At the ωB97X-D3(BJ) level, the gas-phase reaction CH3CH2SH + cyclo[OSiH2OSiH2OSiH2OSiH2] → CH3CH2SSiH2OSiH2OSiH2OSiH2OH (second reactant: a molecular model of a siloxane ring of four Si; surface modeled: silica) shows a bond length r(H–S) (reactant 1, reacting bond) of 1.34 Å, a first-reactant Mayer bond order for the H–S bond that undergoes reaction of 0.97, a second reactant's reacting Si–O bond length of 1.63 Å, a MBO(Si–O) for the reacting bond in the second reactant of 1.12 and a Hirshfeld charge q(Si) at the reaction centre of the second reactant of 0.5 e.
At the ωB97X-D3(BJ) level, the gas-phase reaction CH3CH2SH + Si(CH3)(OSiH3)3 → CH4 + Si(OSiH3)3(SCH2CH3) (second reactant: a molecular model of a methyl; surface modeled: a low-k organosilicate) shows a bond length r(H–S) (reactant 1, reacting bond) of 1.34 Å, a first-reactant Mayer bond order for the H–S bond that undergoes reaction of 0.97, a second reactant's reacting Si–C bond length of 1.84 Å, a MBO(Si–C) for the reacting bond in the second reactant of 1.22 and a Hirshfeld charge q(Si) at the reaction centre of the second reactant of 0.57 e.